Calculations on interstitial Al at the Si core of the Lomer edge dislocation in SiC [F-43m] (Burgers vector 1/2⟨110⟩, line along ⟨110⟩, glide plane (001), core structure: 5/7 ring, one defect per 12.3 Å of line) with DFT (r2SCAN) (remark: this method missed its lab check in Si; the crystal between the cell's cores is strongly sheared) yield a dislocation binding energy for a Fermi level 0.34 eV above the valence band maximum, positive if attractive of 3.20 eV and a dislocation binding energy for a Fermi level 1.66 eV above the valence band maximum, positive if attractive of 5.41 eV.